First-principles data

- wurtzite ZnO (space group P6_3mc), arsenic on the oxygen site, charge-neutral paramagnetic centers with 1 unpaired electron, N_def = 1×10^20 cm^-3: PBEsol (partly with r2SCAN force constants) + T-matrix and Boltzmann transport (remark: the same calculation in r2SCAN missed its lab check; leaves out scattering by the defect's spin or reorientation; sensitive to a small gap between the defect's levels) phonon thermal conductivity normal to the c-axis at 300 K 21.8 W m⁻¹ K⁻¹, κph(300 K) along c 26.4 W m⁻¹ K⁻¹
- Si dangling bond (backed by two Ge and one O) with added OH near the interface of HfO2/SiO2 on Si0.75Ge0.25(001) strained to Si, Si0.75Ge0.25 side of interface 4, the lower (001) face of Si0.75Ge0.25 against SiO2, 0.4 Å in: DFT-r2SCAN (remark: one site in one model; shallow levels aren't counted; a lower structure may be missing) charge state with the lowest formation energy at every Fermi level in the Si0.75Ge0.25 gap 0.00 e
- amorphous InGaZnO4 (cooled at 270 K/ps), O atom (bonded to 1 In, 1 Ga and 2 Zn; 3.85 Å from the defect) at interstitial H (charge +1; as a hydroxyl; nearest metals Ga at 2.3 Å, Zn at 2.5 Å, Zn at 2.7 Å, In at 2.8 Å and In at 3.5 Å): LAK on r2SCAN geometries (remark: such values missed their lab check; a learned potential made the glass; includes a lasting rearrangement of the glass) ¹⁷O quadrupolar coupling constant C_Q -2.20 MHz
- Sc2MgGa2 (space group P4/mbm), structure optimized with r2SCAN: DFT-r2SCAN average carrier speed at the Fermi level 4.00 ×10⁵ m/s